Calculated properties

| Compound | Space group | Case | Method | Theoretical E<sub>g</sub> [eV] |
|---|---|---|---|---|
| Bi<sub>2</sub>Te<sub>3</sub>SeCl<sub>8</sub> | P1, triclinic | - | evGW0@PBEsol | 2.55 |
| Ga<sub>4</sub>BNP<sub>4</sub> | Cm, monoclinic | - | OFR2 | 0.51 |
| Ga<sub>3</sub>MgCa(100) surface | I-4m2, tetragonal | film 8.5 angstroms in thickness | HSE | 0.00 |
| SnW<sub>2</sub>Te<sub>4</sub>Se<sub>2</sub> | P1, triclinic | - | HSE | 0.00 |